{"compound": "H_i near the HfO₂/GaAs(110) interface", "system": "0.0 Å into the GaAs from interface 2, the lower (110) face of GaAs against HfO2, bonded to 1 H at charge +1, bonded to 1 Hf at charge -1", "method": "HISS", "remark": "one site in one model; a metastable level in HSE06; the defect moves or rebonds away from this site; the same calculation in HSE06 missed its lab check", "energy of the +1/0 transition level relative to the valence-band edge of GaAs [eV]": 1.50, "energy of the 0/-1 transition level relative to the valence-band edge of GaAs [eV]": 0.60}
{"compound": "near-interface V_As plus O for Al₂O₃ on As-terminated GaAs(001)", "system": "0.7 Å deep in GaAs, interface 1, top As-terminated GaAs(001)/Al₂O₃ interface", "method": "r2SCAN", "remark": "one site in one model; the glass itself may hold the carrier; the same calculation in HSE06 missed its lab check", "energy of the +1/-1 transition level relative to the valence-band edge of GaAs [eV]": 0.32}
{"compound": "H_i near the interface of Al₀.₂₅Ga₀.₇₅As grown pseudomorphically on GaAs(001)", "system": "2.8 Å into the Al0.25Ga0.75As from interface 1, bonded to 1 As + 1 Ga at charge +1, bonded to 1 Al at charge -1", "method": "HSE06", "remark": "one site in one model; a metastable level; this method missed its lab check", "energy of the 0/-1 transition level relative to the valence-band edge of GaAs [eV]": 0.11, "conduction band minimum of GaAs minus the (0/-1) charge transition level [eV]": 1.14, "energy of the 0/-1 transition level relative to the valence-band edge of Al₀.₂₅Ga₀.₇₅As [eV]": 0.25, "conduction band minimum of Al₀.₂₅Ga₀.₇₅As minus the (0/-1) charge transition level [eV]": 1.32}